FeB4 (P42/nmc, No. 137) | PBE | density 4.86 g/cm³ | energy above competing phases 118 meV/atom | cohesive energy 6.05 eV/atom
EuTaO2N (P4/mbm, No. 127) | r2SCAN | density 9.87 g/cm³ | energy above competing phases 45 meV/atom | cohesive energy 6.76 eV/atom | states at Fermi level 0.47 per eV per atom
Zr2O3 (Pnma, No. 62) | PBE | density 6.74 g/cm³ | cohesive energy 7.37 eV/atom | states at Fermi level 0.34 per eV per atom
FePdF5 (C2221) | r2SCAN+U | density 4.77 g/cm³ | energy above competing phases 34 meV/atom
PtIrO4 (Cmmm, No. 65) | r2SCAN | density 11.56 g/cm³ | cohesive energy 4.79 eV/atom | states at Fermi level 0.33 per eV per atom
NaAg2RhF6 (Fm-3m, No. 225) | r2SCAN | density 5.57 g/cm³ | cohesive energy 3.52 eV/atom
Cu2UCl6 (P-62m, No. 189) | r2SCAN+rVV10 | density 4.96 g/cm³ | energy above competing phases 97 meV/atom | cohesive energy 3.87 eV/atom
RbTaF6 (Cmcm, No. 63) | PBE | density 2.56 g/cm³ | energy above competing phases 15 meV/atom | cohesive energy 5.26 eV/atom
LiGd2Os (Fm-3m, No. 225) | r2SCAN | density 10.01 g/cm³ | energy above competing phases 4 meV/atom | cohesive energy 4.58 eV/atom | states at Fermi level 0.48 per eV per atom
CdZrF6 (Fm-3m, No. 225) | r2SCAN | density 3.48 g/cm³ | energy above competing phases 29 meV/atom | cohesive energy 4.94 eV/atom
TiNbZn (P63/mmc) | r2SCAN | density 7.06 g/cm³ | energy above competing phases 57 meV/atom | cohesive energy 4.31 eV/atom | states at Fermi level 1.17 per eV per atom
ZnMnO3 (R3c) | r2SCAN | density 5.93 g/cm³ | cohesive energy 4.46 eV/atom
K3ErV2O8 (P-3m1, No. 164) | r2SCAN+rVV10 | density 3.87 g/cm³ | energy above competing phases -30 meV/atom
RuPSe (P21/c, No. 14) | r2SCAN+rVV10 | density 7.10 g/cm³ | energy above competing phases -83 meV/atom | cohesive energy 5.02 eV/atom; vs measured: density 7.14 g/cm³ (arsenopyrite type, 298 K, X-ray density)
NbI4 (P21/c, No. 14) | r2SCAN+rVV10 | density 5.57 g/cm³ | energy above competing phases 24 meV/atom | cohesive energy 3.07 eV/atom; vs measured: NbI4 (Cmc21): density 5.64 g/cm³
NaLa(CO3)2 (Pmc21, No. 26) | PBE | density 3.51 g/cm³ | energy above competing phases 20 meV/atom | cohesive energy 6.11 eV/atom